Crystal; Symmetry; System; Functional; Remark; WF [eV]
SnNb₄C₂S; P6̄m2; (112̄0) facet, 4.9 Å slab; r²SCAN+SOC; -; 3.79
ScSbSeTe2; -; Br substituting for Se in a sheet, 1 in 4; r²SCAN+rVV10; doubtful; 4.12
W₆V₅Ti; Immm; (001) facet, 13.0 Å slab; HSE; -; 5.03
SrRh2Ga2; I4/mmm; (100) surface, 6.5 Å film; HSE; -; 3.60
Ir₂TaTi; P4/mmm; (110) facet, 4.1 Å slab; r²SCAN+SOC; -; 4.44
ZrIrP; Pnma; (100) surface, 13.0 Å film; r²SCAN+SOC; -; 4.53
YRh2GaSi; P4/nmm; (100) surface, 4.1 Å film; HISS; doubtful; 4.14
Al₄AgCo₂; R3m; (112̄0) facet, 4.2 Å slab; WC; -; 3.97
Zr3TiN4; I4/mmm; (100) surface, 4.5 Å film; optB88-vdW; -; 2.25
MgLa2Co2; Immm; (010) surface, 5.7 Å film; AM05; -; 2.73
Cu₂Mg; P6₃/mmc; (101̄0) facet, 8.5 Å slab; GGA-PBEsol; -; 3.77
CoNi; Pnma; (001) surface, 9.9 Å film; GGA-PBEsol; -; 4.49
Pd4Ag3Ga; I4/mmm; (100) surface, 6.2 Å film; GGA-PBEsol; -; 4.91
Pt₆Y₂P; R3̄m; (0001) facet, 17.0 Å slab; GGA-PBEsol; -; 4.86
AlCu₂Ca; -; slab model of the (112̄0) surface, thickness ≈ 10 Å, Si substituted for the outermost Al; HSE; -; 3.49
GaZnRu₂Sc₄; R3̄m; (112̄0) facet, 11.4 Å slab; r²SCAN+rVV10; -; 3.87
Rh₃V₂Mg; P4/mmm; (110) facet, 8.0 Å slab; GGA-PBEsol; -; 4.55
PtNi5Al6; Cmmm; (010) surface, 12.3 Å film; r²SCAN+rVV10; -; 4.88
Co₅Mo; P6̄2m; (101̄0) facet, 7.5 Å slab; DFT-LDA; -; 4.46
Y2ScZn; P4mm; (110) surface, 9.7 Å film; HSE; -; 3.06
Sc₄BBrCl₄; C2/m; (010) facet, 7.1 Å slab; r²SCAN+SOC; -; 2.71
Al₂NiLu; Cmcm; (001) facet, 10.2 Å slab; r²SCAN; -; 4.07
copper(III) oxide; Fdd2; (110) facet, 11.2 Å slab; GGA-PBEsol; -; 6.89
RhPt2Zn; I4/mmm; (100) surface, 5.8 Å film; r²SCAN; -; 5.21
AlZnCa; Imm2; (100) facet, 4.5 Å slab; r²SCAN; -; 3.39
In₃Se; R3̄m; (101̄0) facet, 4.5 Å slab; r²SCAN; doubtful; 4.25
Hf4VGa3; I4/mcm; (101) surface, 11.6 Å film; GGA-PBEsol; -; 3.83
GeSb2Te4; -; neutral Ge vacancy in a sheet, 28-atom cell; r²SCAN; doubtful; 5.40
Ta6W5Al; Immm; (001) surface, 6.8 Å film; r²SCAN+rVV10; -; 5.10
NbTa₂AsP₂; -; slab model of the (010) surface, t_film ≈ 15 Å, surface ∥ parent {10-10}_hex; HSE; -; 4.07
RuNbO4; P-421m; (100) surface, 7.2 Å film; r²SCAN; -; 6.26
Al₅Ni₂PtCo₂; -; slab model of the (101) surface, thickness t ≈ 8 Å (ordered-cell indices), Si substitution at the outermost Al sites; GGA-PBEsol; -; 4.54